Simulation summary

[transition-state theory on optB88-vdW//r2SCAN+rVV10] a-Si₃N₄ with 4.3 NH₂/nm² and 4.3 NH/nm², reaction [C2H3O2]* + Ru(cymene)(chd) → [C2H3O2]Ru(cymene)* + chd (Ru(cymene)(chd) = (1,3-cyclohexadiene)(p-cymene)ruthenium) at a full inhibitor layer of acetic acid (bound by AcOH + NH2* → C2H3O2* + NH3; 4.3 per nm²), less one molecule per cell,, 1.16 nm² cell, gas at 10 Pa (remark: not checked against measurements; from a constrained structure, not a true saddle; its edge-sharing tetrahedra may be unusually reactive; one patch of a glass that a learned potential made; the slab has a lower form; the true top may be higher; with estimated vibrations): log10(k/s⁻¹) from the adsorbed state at 250 °C = -15.3
[transition-state theory on rev-vdW-DF2//r2SCAN+rVV10] clean Ru(0001), reaction HfCp(NMe2)3 → Hf(C5H5)(NMe2)2* + NMe2* (HfCp(NMe2)3 = (cyclopentadienyl)tris(dimethylamido)hafnium) at a full inhibitor layer of butanethiol (bound by BuSH → C4H9S* + ½ H2; 5.7 per nm²), less one molecule per cell,, 1.57 nm² cell, gas at 10 Pa (remark: not checked against measurements; from a constrained structure, not a true saddle; with estimated vibrations): log10(k/s⁻¹) from the adsorbed state at 250 °C = -43.7
[transition-state theory on ωB97M-V//r2SCAN+rVV10] non-crystalline SiO₂ with 4.1 surface OH groups per square nanometer, reaction O-H* + Hf(MeCp)2Me2 → O-Hf(MeCp)Me2* + MeCpH (Hf(MeCp)2Me2 = dimethylbis(methylcyclopentadienyl)hafnium), 1.45 nm² cell, gas at 10 Pa (remark: r2SCAN+rVV10 missed its lab check on sticking probabilities; one patch of a glass that a learned potential made; the saddle may be that of another motion; the slab has a lower form; with estimated vibrations): log10(k/s⁻¹) from the adsorbed state at 250 °C = -1.1
[transition-state theory on optB88-vdW//r2SCAN+rVV10] non-crystalline HfO₂ with 6.7 surface OH groups per square nanometer, reaction MoCl5 → MoCl4* + Cl* at a full inhibitor layer of (dimethylamino)trimethylsilane (bound by SiMe3(NMe2) + H* → SiC3H9* + C2H7N; 2.5 per nm²), less one molecule per cell,, 1.19 nm² cell, gas at 10 Pa (remark: not checked against measurements; one patch of a glass that a learned potential made; with estimated vibrations): log10(k/s⁻¹) from the adsorbed state at 400 °C = 0.9